DFT results

(100)-oriented AlSb surface [P4$_{2}$/mnm], 11.2 Å film / PET-MAD-S 1.6 (machine-learned potential) / γ$_{surf}$: 0.42 J m⁻²
(100)-oriented RuSiY surface [P4/nmm], 18.7 Å film / DFT-PBEsol / γ$_{surf}$: 1.88 J m⁻²